First-principles data

SrCa₅Sn₁₀ in #38 was studied in DFT-LDA (remark: doubtful: it includes the strain energy of another functional's geometry), where its mixing energy relative to Sr₃Sn₅ and Ca₃Sn₅ in the Cmcm structure equals 11.79 meV atom⁻¹.